Simulation summary

Rb2Pt(IO3)6 in R-3
functional: r²SCAN
volume: 16.1 Å3/atom

Rb<sub>2</sub>IF<sub>5</sub> in No. 2
functional: r²SCAN
volume: 22.1 Å3/atom